| compound | space group | functional | result |
|---|---|---|---|
| LiBaB9O15 | R3c | r2SCAN | electron density-of-states effective mass 0.63 m_e; conduction band effective density of states Nc at 300 K 1.3e+19 cm⁻³; energy difference between the first and second conduction bands 1.03 eV; hole effective mass mp* 24 m_e; valence-band density-of-states effective mass 15 m_e; effective density of states at the valence band edge at 300 K 1.5e+21 cm⁻³ |
| Li2SnGeBr6 | R3 | r2SCAN+rVV10 | electron density-of-states effective mass 4.6 m_e; conduction band effective density of states Nc at 300 K 2.5e+20 cm⁻³; energy difference between the first and second conduction bands 0.00 eV; hole effective mass mp* 1.3 m_e; valence-band density-of-states effective mass 1.3 m_e; effective density of states at the valence band edge at 300 K 3.5e+19 cm⁻³ |
| PuHCl5 | C2/c | r2SCAN+rVV10 | electron density-of-states effective mass 3.5 m_e; conduction band effective density of states Nc at 300 K 1.6e+20 cm⁻³; ΔE to next CB (same spin) 0.00 eV; absolute energy difference between the majority- and minority-spin conduction band edges 1.28 eV; hole effective mass mp* 7.9 m_e; valence-band density-of-states effective mass 4.0 m_e |
| KHoBeF6 | P2_1/m | r2SCAN | electron density-of-states effective mass 0.64 m_e; conduction band effective density of states Nc at 300 K 1.3e+19 cm⁻³; energy difference between the first and second conduction bands 0.72 eV; hole effective mass mp* 8.9 m_e; valence-band density-of-states effective mass 7.1 m_e; effective density of states at the valence band edge at 300 K 4.7e+20 cm⁻³ |
| C14H13CuN5O2 | P-1 | r2SCAN+rVV10 | electron density-of-states effective mass 16 m_e; conduction band effective density of states Nc at 300 K 1.6e+21 cm⁻³; ΔE to next CB (same spin) 0.73 eV; hole effective mass mp* 6.4 m_e; valence-band density-of-states effective mass 5.8 m_e; effective density of states at the valence band edge at 300 K 3.5e+20 cm⁻³ |
| Dy2CdTe4 | Fd-3m | r2SCAN+rVV10 | electron density-of-states effective mass 0.15 m_e; conduction band effective density of states Nc at 300 K 1.5e+18 cm⁻³; energy difference between the first and second conduction bands 1.20 eV; hole effective mass mp* 0.58 m_e; valence-band density-of-states effective mass 1.3 m_e; effective density of states at the valence band edge at 300 K 3.9e+19 cm⁻³ |
| barium nickel tantalate (Ba3NiTa2O9) | P-3m1 | r2SCAN+U | electron density-of-states effective mass 1.2 m_e; conduction band effective density of states Nc at 300 K 3.1e+19 cm⁻³; ΔE to next CB (same spin) 0.10 eV; hole effective mass mp* 1.3 m_e; valence-band density-of-states effective mass 4.1 m_e; effective density of states at the valence band edge at 300 K 2.1e+20 cm⁻³ |
| Na6HCl5 | C2/m | r2SCAN | electron density-of-states effective mass 2.6 m_e; conduction band effective density of states Nc at 300 K 1.1e+20 cm⁻³; energy difference between the first and second conduction bands 0.89 eV; hole effective mass mp* 8.7 m_e; valence-band density-of-states effective mass 9.7 m_e; effective density of states at the valence band edge at 300 K 7.6e+20 cm⁻³ |